| Compound | Symmetry | Case | Theory | Remark | Highest Γ-point phonon frequency [cm-1] |
|---|---|---|---|---|---|
| CaCu4P2 | R-3m | +1% biaxial strain in the (0001) plane, other dimensions held | PET-OMAD-S (machine-learned potential) | without LO-TO splitting | 296 |